WP2 (C2/m, no. 12), cadmium substituting for tungsten, 1 of 12 replaced | DFT-r2SCAN | ΔE_sub 3.5 eV
Pd13Al9 (P-3m1, no. 164), gold substituting for palladium (site 1 of 4), 1 of 26 replaced | PET-OMat-S (machine-learned potential) | ΔE_sub 0.4 eV
HfZr3WC5 (R3m, no. 160), tantalum substituting for hafnium, 1 of 4 replaced | DFT-r2SCAN (remark: doubtful: the cells may differ in a second way, such as a distortion that only some of them made, so their differences needn't come from the stated change) | ΔE_sub 0.6 eV
wurtzite ZnO, selenium substituting for zinc, 1 of 18 replaced | DFT-PBEsol | ΔE_sub 4.3 eV
Sb2Se2Te (R3m, no. 160), chlorine substituting for tellurium, 1 of 7 replaced | r2SCAN+rVV10 | ΔE_sub -0.3 eV
B2 PdCu, sodium substituting for copper, 1 of 16 replaced | r2SCAN+SOC (remark: doubtful: it includes the strain energy of another functional's geometry) | ΔE_sub 0.6 eV
Ca4TiN4 (P-1, no. 2), scandium substituting for titanium, 1 of 4 replaced | DFT-HSE06 (remark: doubtful: it includes the strain energy of another functional's geometry) | ΔE_sub 2.9 eV
Ir3Co (C2/m), Pt substituting for Ir (next to 3 Co and 9 Ir), 1 in 27 | PET-OMat-S (machine-learned potential) | ΔE_sub 0.0 eV
alpha-Sn, substitutional cobalt dopant, 1 of 32 replaced | DFT-r2SCAN | ΔE_sub 1.9 eV
Mo2PtAl9 (R3), Zn substituting for Al (site 3 of 5), 1 in 36 | DFT-PBEsol | ΔE_sub 0.5 eV
CaPdAuAg (I-4m2, no. 119), copper substituting for gold, 1 of 8 replaced | DFT-PBEsol | ΔE_sub 1.0 eV
beta-Si3N4, palladium substituting for silicon, 1 of 18 replaced | MS-B86bl | ΔE_sub 8.4 eV
zircon-type ZrSiO4, magnesium substituting for silicon, 1 of 6 replaced | DFT (LDA) (remark: doubtful: it includes the strain energy of another functional's geometry) | ΔE_sub 7.9 eV
Y2ScNiCu2Al3 (Amm2, no. 38), cadmium substituting for copper, 1 of 8 replaced | PET-OMAD-S (machine-learned potential) | ΔE_sub 0.3 eV
Hf4S3Se4Te (P3m1), Zr substituting for Hf (site 2 of 4), 1 in 12 | optB88-vdW (remark: doubtful: it includes the strain energy of another functional's geometry) | ΔE_sub 0.0 eV
MgLaPd2Ga (I-4m2, no. 119), germanium substituting for gallium, 1 of 5 replaced | DFT-PBEsol | ΔE_sub 0.0 eV
gamma2-Mn5Al8 (R3m, no. 160), tantalum substituting for manganese (next to 7 Al and 5 Mn), 1 of 10 replaced | DFT-HSE06 (remark: doubtful: it includes the strain energy of another functional's geometry) | ΔE_sub -0.8 eV
Rb2LiAsO4 (P2_1, no. 4), cesium substituting for rubidium (7-fold site), 1 of 8 replaced | DFT-HSE06 | ΔE_sub 0.1 eV
NiAs-type TiSe, rhenium substituting for titanium, 1 of 18 replaced | DFT-HSE06 | ΔE_sub 3.7 eV
Ba2LaRuO6 (P-1, no. 2), iridium substituting for ruthenium, 1 of 4 replaced | r2SCAN+rVV10 (remark: not the ground state; doubtful: it includes the strain energy of another functional's geometry) | ΔE_sub 1.3 eV
ordered Ge0.5625Si0.4375 (P3m1, no. 156), indium substituting for germanium (site 6 of 9), 1 of 27 replaced | DFT-r2SCAN | ΔE_sub 0.9 eV
Ba2Sc2O5 (Pbam, no. 55), lead substituting for barium, 1 of 8 replaced | r2SCAN+rVV10 | ΔE_sub 4.1 eV
WAl12 (Im-3, no. 204), zirconium substituting for aluminum, 1 of 24 replaced | BEEF-vdW | ΔE_sub 0.0 eV
Y4PdAg2Ga (R-3m, no. 166), indium substituting for gallium, 1 of 4 replaced | DFT-PBEsol | ΔE_sub 0.2 eV